isolated neutral Ne–Lu diatomic system, lowest electronic state found, relative to the separated-atom limit by scalar-relativistic PBE0 (remark: not checked against measurements) => interaction energy (1.2 Å apart) 32.33 eV, interaction energy (1.3 Å apart) 21.10 eV, interaction energy (1.4 Å apart) 13.69 eV, interaction energy (1.5 Å apart) 8.877 eV, interaction energy (1.6 Å apart) 5.780 eV, interaction energy (1.8 Å apart) 2.555 eV
gaseous SnCl3(StBu), name: (tert-butanethiolato)trichlorotin by binary-encounter-Bethe (BEB) theory on Hartree-Fock orbitals with an ωB97M-V threshold (remark: not checked against measurements) => electron-impact ionization rate coefficient (Maxwellian electrons, kT = 2 eV) 4.3e-16 m³/s, electron-impact ionization rate coefficient (Maxwellian electrons, kT = 3 eV) 4.1e-15 m³/s, electron-impact ionization rate coefficient (Maxwellian electrons, kT = 5 eV) 3e-14 m³/s, electron-impact ionization rate coefficient (Maxwellian electrons, kT = 10 eV) 1.7e-13 m³/s
intra-sublayer Se divacancy in free-standing 1T-phase monolayer HfSe2 by dielectric-dependent range-separated hybrid r2SCAN (remark: a further charge may be stable) => most stable charge with Fermi level in mid gap 2 e, highest stable charge 2 e, lowest stable charge 0.00 e
free-standing (112) slab of tetragonal (P42/nmc) Hf0.5Zr0.5O2 with 8 cation layers, indices based on a 3.6 × 3.6 × 5.2 Å unit cell, layered Hf/Zr ordering, 3 adsorbed NH3 per face, 37 Å² surface cell by r2SCAN+rVV10 (remark: not checked against measurements; it may have no barrier to the lower form; only metastable) => mean bond length of NH2 bound to 1 cation (at the surface) 2.13 Å, mean Bader charge of NH2 bound to 1 cation (at the surface) -0.65 e, mean Bader charge of NH3 bound to no cations (at the surface) 0.01 e, mean bond length of NH3 bound to 1 cation (at the surface) 2.38 Å, mean Bader charge of NH3 bound to 1 cation (at the surface) 0.05 e, mean bond length of O bound to 3 cations (at the surface) 2.12 Å
non-crystalline AlF3, ligand transfer F* + AlCl(CH3)2 → CH3* + AlFCl(CH3), which hands CH3 to a top Al atom (originally bonded to 5 F), 1.39 nm² slab cell by r2SCAN+rVV10 (remark: this method missed its lab check on barriers; a higher saddle may lie on the way; one site of one small amorphous model; the barrier may be largely the molecule's release from another site) => activation barrier (from the adsorbed state) 1.35 eV, transition-state energy (relative to the separated reactants) -0.78 eV, reverse barrier (from the adsorbed products) 1.13 eV, overall barrier (largest rise from any state to a later one, desorption included) 2.06 eV
tantalum (space group No. 229), surface step with line direction [1-11] on the (110) plane, one atomic layer in height, derived from (5 4 -1) without reconstruction, steps separated by terraces of width 12.1 Å by RPBE on rescaled PBEsol geometries (remark: such dipoles came out smaller than the few measured ones) => step dipole moment per period (positive if it lowers the work function) 0.362 D
amorphous InGaZnO_x (In/Ga/Zn molar ratio 5/1/3), O atom (bonded to 1 In, 1 Ga and 2 Zn; to 1 Ga and 2 Zn without the defect; 2.46 Å from the defect) at interstitial H (charge -1; as a hydroxyl; nearest metals Zn at 2.4 Å, Zn at 2.4 Å, In at 2.7 Å, In at 2.7 Å and Ga at 2.7 Å) by HSE06 on r2SCAN geometries (remark: such values missed their lab check; a learned potential made the glass; it may ionize in a larger cell; metals trap two of the electrons, and in HSE06 such forms are almost never as stable as charge +1) => quadrupole coupling C_Q of ¹⁷O -3.07 MHz
OH-terminated amorphous Al2O3 (7.2 OH nm⁻²), reaction CH3S* + H* → MeSH at a full inhibitor layer of methanethiol (bound by MeSH + OH* → CH3S* + H2O; 4.5 per nm²), in-plane cell area 1.11 nm² by r2SCAN+rVV10 (remark: an unconfirmed saddle; one patch of a glass that a learned potential made; the slab has a lower form) => H-S distance at the transition state (a bond that the reaction forms) 1.43 Å, O-H distance at the transition state (a bond that the reaction breaks) 1.70 Å, S-Al distance at the transition state (a bond that the reaction breaks) 2.39 Å, lower bound on the transition state's imaginary frequency 91 cm-1
monoclinic (P21/c) Hf0.5Zr0.5O2 with Ge on 6.25% of the cation sites, clamped to the polar phase's (001) plane at -1% biaxial strain, in its own lowest orientation, one quasi-random Hf15Zr15Ge2O64 cell by HSE06 on r2SCAN+rVV10 geometries (remark: not checked against measurements) => theoretical band gap (counting any defect levels) 5.1 eV
V_O–2H complex near the a-Al2O3/bixbyite In2O3(001) interface, 2.4 Å inside the bixbyite In2O3 layer, measured from interface 1 by HISS (remark: one site in one model; a metastable level in HSE06; the passivant doesn't stay bonded at the defect; a nearby site is lower; a lower state of another sort isn't counted; its depth differs with its charge; the same calculation in HSE06 missed its lab check) => transition level above valence band of bixbyite In2O3 (+4/+3) 3.23 eV
a free-standing (11-20) film of 10 cation layers cut from wurtzite (P63mc) AlN, in-plane lattice relaxed, with areas as cut, bare by LDA on r2SCAN+rVV10 geometries (remark: not checked against measurements) => surface energy (mean of both faces) 2.6 J/m2, energy relative to the bulk wurtzite (P63mc) phase 430.4 meV per cation, magnitude of the difference between its faces' vacuum levels 0.00 eV
an O vacancy with added 2 H near the interface of amorphous SiO2 on amorphous InGaZnO4, 2.2 Å into the amorphous InGaZnO4 from interface 1 by TASK (remark: one site in one model; a metastable level in HSE06; the passivant doesn't stay bonded at the defect; includes a wider rearrangement of the stack; the same calculation in HSE06 missed its lab check) => transition level above valence band of amorphous InGaZnO4 (+3/+2) 1.13 eV
Ruddlesden-Popper phase Ca2HfO4, (001) film at +2% biaxial strain, space group Pbca, the ideal Ruddlesden-Popper cell's axes a ≤ b, single domain at 0 K and fixed strain by r2SCAN+rVV10 with PBEsol's Born charges and ε∞ (remark: not checked against measurements) => lowest principal static permittivity 12.8, middle principal static permittivity 22.2, highest principal static permittivity 23.7
Na2HgPb (space group Cmcm), r2SCAN structure, axes c < b < a by PBEsol + Boltzmann transport with a constant mean free path (remark: the same calculation in r2SCAN missed its lab check; so anisotropic that a polycrystal's value can lie far from the mean) => apparent carrier density from the size of the mean Hall coefficient at 295 K 0.207 ×10²² cm⁻³, Hall mobility at 295 K per nm of mean free path 7.44 cm²/(V s)
Ag3 cluster adsorbed on clean NiAl(110), most favorable stacked or standing-up configuration by r2SCAN+rVV10 => shortest Ag-Ag distance within the cluster 2.66 Å, shortest distance to a surface Ni atom 2.59 Å, net Bader charge on the cluster -0.40 e, net Hirshfeld spin moment on the cluster 0.0 μB, adhesion energy against the free cluster frozen in this shape (positive if bound) 4.87 eV
an isolated pair of neutral P and Pb atoms, lowest electronic state found, relative to the separate atoms by scalar-relativistic MP2 (remark: not checked against measurements) => interaction energy (0.5 Å apart) 1796.1 eV, interaction energy (0.6 Å apart) 1021.0 eV, interaction energy (0.7 Å apart) 616.4 eV, interaction energy (0.8 Å apart) 375.9 eV, interaction energy (0.9 Å apart) 232.2 eV